DFT results

Compound & Symmetry & Case & Functional & Average phonon linewidth-to-frequency ratio at 300 K from the Boltzmann transport equation with r2SCAN+U [%] & off-diagonal share of the phonon thermal conductivity at 300 K in an r2SCAN+U BTE calculation [%] \\
\hline
CuCmO2 & R-3m & temperature: 300, grain: 50 & Boltzmann equation in r²SCAN+U & 4.20 & 2.91 \\
Mg$_2$FeF$_6$ & P4$_2$/mnm, No. 136 & temperature: 300 & Boltzmann equation in r²SCAN+U & 1.63 & 6.88 \\